| Formula | Symmetry | Theory | Result |
|---|---|---|---|
| wolframite-type manganese molybdate | - | Boltzmann equation in r2SCAN+U | wave-like tunneling fraction of the lattice thermal conductivity at 300 K from the Boltzmann transport equation with r2SCAN+U 7.66 %; r2SCAN+U BTE mode-averaged phonon linewidth normalized by frequency at 300 K 2.36 % |
| gold(III) sulfide | C2 | r2SCAN+rVV10 | V/N 25.3 Å3/atom |